According to HSE06, Au₄Al (space group I4/m, tetragonal) has a density of states within about 0.4 eV of the Fermi level of 0.234 states/eV per atom.